Simulation summary

r²SCAN+rVV10 run on non-polar orthorhombic (Pbcn) HfO2 with Si on 6.25% of the cation sites, with the dopants filling adjacent cation planes in turn, normal to the polar phase's b axis, fully relaxed Hf30Si2O64 supercell finished: average effective coordination number of Si = 5.7, average bond distance of Si to its bonded neighbors = 1.825 angstrom, average effective coordination number of Hf = 5.8, average bond distance of Hf to its bonded neighbors = 2.078 angstrom, average effective coordination number of O = 2.8, average bond distance of O to its bonded neighbors = 2.050 angstrom